Calculated properties

We ran r²SCAN+rVV10 on CdSnBi2 in I-42d and found that its shear modulus of elasticity is 14 GPa and its Young's modulus E is 36 GPa. When DyNiAl in P-62m is calculated with r²SCAN, the shear modulus of elasticity is 22 GPa and the Young's modulus E is 62 GPa. We ran r²SCAN on Rb2SrSnTe4 in I-42m and found that its shear modulus of elasticity is 5 GPa and its Young's modulus E is 13 GPa. When Ni(BF4)F in C2/c is calculated with r²SCAN+U, the shear modulus of elasticity is 23 GPa and the Young's modulus E is 57 GPa. We ran r²SCAN on ZrCoBe in Pnma and found that its shear modulus of elasticity is 59 GPa and its Young's modulus E is 154 GPa. We ran r²SCAN on CoSb2O6 in P42/mnm and found that its shear modulus of elasticity is 98 GPa and its Young's modulus E is 252 GPa. When LaSeS in P21/c is calculated with r²SCAN+rVV10, the shear modulus of elasticity is 42 GPa and the Young's modulus E is 107 GPa. When ordered Cs1.5Na0.5S in Ibam is calculated with r²SCAN+rVV10, the shear modulus of elasticity is 7 GPa and the Young's modulus E is 19 GPa. We ran r²SCAN on ScTa3N4 in Pm-3m and found that its shear modulus of elasticity is 157 GPa and its Young's modulus E is 405 GPa. We ran r²SCAN on YNi5Ge3 in Pnma and found that its shear modulus of elasticity is 57 GPa and its Young's modulus E is 152 GPa. When BaPdS2 in Cmcm is calculated with r²SCAN+U, the shear modulus of elasticity is 19 GPa and the Young's modulus E is 50 GPa. We ran r²SCAN+rVV10 on Sc4AsTe3 in P-3m1 and found that its shear modulus of elasticity is 47 GPa and its Young's modulus E is 117 GPa.